{"compound": "(111) TaCuAl surface", "space_group": "Amm2, #38", "method": "r2SCAN", "surface energy [J/m2]": 2.47}
{"compound": "(310) spinel MnFe2O4 surface", "method": "r2SCAN+U", "surface energy [J/m2]": 1.44}
{"compound": "Ti3GeO8", "space_group": "C222", "system": "(011) surface", "method": "r2SCAN+U", "surface energy [J/m2]": 1.03}
{"compound": "(100) Ba2PbO3 surface", "space_group": "P21/c, #14", "method": "r2SCAN", "surface energy [J/m2]": 0.32}
{"compound": "(0001) β-InSe surface", "method": "r2SCAN+rVV10", "surface energy [J/m2]": 0.13}
{"compound": "(211) NaCl-type PaN surface", "method": "PBEsol", "surface energy [J/m2]": 2.39}
{"compound": "(113) Y4NiGe8 surface", "space_group": "Pmm2, #25", "system": "no spin", "method": "r2SCAN", "surface energy [J/m2]": 1.08}
{"compound": "delafossite CuInO2", "space_group": "R-3m", "system": "(01-12) surface", "method": "r2SCAN+rVV10", "surface energy [J/m2]": 0.97}